Computed values

We ran PBEsol on HSE06 geometries on a complex of the oxygen vacancy and a lanthanum dopant on a zirconium site in monoclinic zirconia (P2_1/c, #14) (charge -2, spin 1/2, on the O site with 3 Zr at a mean 2.09 Å, about C1 symmetry, nucleus: Zr with 6 O at 2.05 to 2.35 Å, 3.31 Å from the atom with the most spin) (remark: hardly checked against measurements for such a metal; much of the isotropic part may be the PAW potential's error; the isotropic part is numerically unsure by about 3 MHz; the orbital term is left out, and may be large; the isotropic part lacks core polarization) and found that its isotropic ⁹¹Zr hyperfine coupling a is -6.26 MHz.